First-principles data

With scalar-relativistic Hartree-Fock, we obtain for a pair of neutral Ba and Pb atoms in vacuum (lowest electronic state found, relative to the separate atoms) (remark: not checked against measurements; lacks spin-orbit coupling, which matters here) an energy relative to the separated atoms at R = 1.2 Å of 176.3 eV, an energy relative to the separated atoms at R = 1.3 Å of 121.2 eV, an energy relative to the separated atoms at R = 1.4 Å of 84.85 eV, an energy relative to the separated atoms at R = 1.5 Å of 60.14 eV, an energy relative to the separated atoms at R = 1.6 Å of 42.95 eV and an energy relative to the separated atoms at R = 1.8 Å of 22.16 eV.
Calculations on CaPt$_{5}$ (P6/mmm, No. 191) with RPBE + Boltzmann transport (remark: the same calculation in r2SCAN missed its lab check) yield an a-axis electron mean free path at 295 K, ρλ/ρ$_{ph}$ of 6.55 nm, a phonon-limited electron mean free path at 295 K along the c axis, calculated as ρλ divided by the phonon-limited resistivity of 5.88 nm, a current-weighted average electronic mean free path in the a direction at 295 K of 7.30 nm and a current-weighted electron mean free path along the c axis at 295 K of 6.56 nm.